Q: What does r2SCAN+rVV10 give for interstitial F in MgZnSe2 (space group P-4m2) (an ordered alloy) (remark: a lower state may be missing)?
A: The unpaired electron count at charge +1 is 0.0, the unpaired electron count at charge 0 is 1 and the unpaired electron count at charge -1 is 0.0.

Q: What does r2SCAN give for a Cu_i center in ordered Ga0.75Al0.25P (space group P-43m) (an ordered alloy) (remark: a lower state may be missing; the spin is unsure)?
A: The unpaired electron count at charge +1 is 0.0, the unpaired electron count at charge 0 is 1 and the on-site magnetic moment of Cu in the 0 charge state, integrated over the PAW sphere is 0.08 μ_B.

Task: estimate the r2SCAN result for a K_Zr center in ordered Hf0.5Zr0.5O2 (space group P-1) (an ordered alloy).
Answer: unpaired electron count at charge -1 0.0, unpaired electron count at charge -2 1 and unpaired electron count at charge -3 0.0

Q: What does r2SCAN give for an Y_Al center in normal spinel magnesium aluminate?
A: The unpaired electron count at charge +1 is 1 and the unpaired electron count at charge 0 is 0.0.